DFT results

orthorhombic MgBe4S5 (Cmc2_1); r²SCAN; ΔHf -1.27 eV per atom
ScMoC2 (P63/mmc); GGA-PBEsol; current spin polarisation (positive for majority spin) 0.0 %
trigonal PdPtSn2 (P-3m1); r²SCAN; cell volume per atom 20.2 A^3/atom
tetragonal RaRh2Si2 (I4/mmm); GGA-PBEsol; bulk resistivity at room temperature 19.1 micro-ohm cm
orthorhombic NaLuF4 (Cmc2_1); r2SCAN+rVV10; cell volume per atom 16.2 A^3/atom
Li4IrH3 (P-3m1); r²SCAN; D_calc 5.12 g/cm³; DOS at EF 0.157 per eV per atom
cubic Mg4RhPd3 (Im-3m); r²SCAN; ΔHf -0.69 eV per atom
K3TaO4 (Pmn21); r²SCAN; dh 10.2 pC/N; lowest principal piezoelectric d coefficient (E ∥ polar axis) -18.3 pC/N; maximum shear piezoelectric coefficient 50.3 pC/N; highest piezoelectric coupling k² for thickness-shear vibration 27.7 %
Pd2AuTe3Se3 (R3); r2SCAN+rVV10; D_calc 8.51 g/cm³; decomposition energy (negative if stable) 31 meV per atom; cohesive energy 3.38 eV per atom; DOS at EF 0.53 per eV per atom
Ca2PN3 (Cmc21); r²SCAN; cell volume per atom 13.8 A^3/atom
rhombohedral Ca2Ni2H3 (R-3m); r²SCAN (remark: the magnetic order is undecided); total magnetic moment per atom 0.02 μB per atom
hexagonal Rb2O2 (P-62m); r2SCAN+rVV10; total magnetic moment per atom 0.00 μB per atom
tetragonal TaW2C (I4/mmm); r²SCAN; current spin polarisation (positive for majority spin) 0.0 %
K2NiF4-type Ba2SnO4; r2SCAN+rVV10 with independent particles and HSE06's gap, where absorption reaches 1 per μm (remark: by direct transitions alone, 0.39 eV above the indirect gap); absorption onset (α = 1 μm⁻¹) 4.85 eV
cubic NaMgTlPb (F-43m); PBEsol, quasi-harmonic to first order; orientationally averaged linear TEC α at T = 300 K (GGA-PBEsol) 29.4 ppm/°C; Grüneisen γ (PBEsol, 300 K) 1.76; (∂P/∂T)_V at 300 K from PBEsol 2.82 MPa/K
monoclinic KNaAl2B2O7 (C2); a learned potential, harmonic, on a structure that the potential relaxed and DFT didn't; lowest zone-center optical phonon frequency (MLIP, imaginary shown as negative) 53 cm-1; ω_max(Γ) (MLIP, no LO-TO splitting) 1311 cm-1; phonon ω_min over cell-doubling q (ML potential, < 0 if imaginary) -15 cm-1; upper limit of the phonon spectrum predicted by an ML potential 1437 cm-1
rhombohedral LiTaO3 (R-3c); r2SCAN+rVV10; total magnetic moment per atom 0.00 μB per atom
NbO(PO4) (C2/c); r²SCAN; total magnetic moment per atom 0.00 μB per atom
trigonal Mg2OF2 (P-3m1); r²SCAN; ΔHf -3.41 eV per atom
rhombohedral Li2Cd2In (R-3m); r²SCAN; D_calc 5.99 g/cm³; decomposition energy (negative if stable) 29 meV per atom; cohesive energy 1.80 eV per atom; DOS at EF 0.20 per eV per atom
tetragonal Pb2ZrTiO6 (P4mm); HSE; cell volume per atom 13.8 A^3/atom
tetragonal HgHfF6 (I4/m), gap: own, wavelength: 589, thickness: 500; r²SCAN; birefringence at 589 nm 0.000; Abbe number 39.7
Cs2HgTiCl6 (Fm-3m); the Bethe-Salpeter equation (on r2SCAN's bands); BSE binding energy of the lowest singlet exciton 0.484 eV; singlet–triplet exchange splitting of the lowest exciton 39.5 meV
tetragonal ThSe2 (P4/n); r2SCAN, of the electrons alone, at long wavelengths; refraction index 2.999; birefringence Δn 0.130